First-principles data

Ce-substituted ZnO in the rocksalt structure (cation-site occupancy: 2.08% Ce, 2.08% compensating vacancies), fully relaxed, single Zn46CeO48 SQS / r2SCAN+rVV10 / CN_eff(Zn): 5.9 / mean bond length around Zn: 2.126 Å / CN_eff(Ce): 5.9 / mean bond length around Ce: 2.225 Å / CN_eff(O): 5.8 / mean bond length around O: 2.129 Å
layered hexagonal phase of ZnO with zirconium on 2.08% of the cation sites and a compensating cation-vacancy concentration of 2.08% of those sites, constrained to stay flat, fully relaxed, single Zn46ZrO48 SQS / r2SCAN+rVV10 / CN_eff(Zn): 4.4 / mean bond length around Zn: 2.020 Å / CN_eff(Zr): 4.7 / mean bond length around Zr: 2.030 Å / CN_eff(O): 4.3 / mean bond length around O: 2.021 Å